According to r²SCAN+rVV10, the reaction NH3(g) → N(surface) + 3/2 H2(g) on initially bare Nb(110), after adsorbing 19.6 N per nm² (0.92 nm² cell) (remark: this method missed its lab check) has a mean reaction energy (from zero up to this coverage) of -1.70 eV.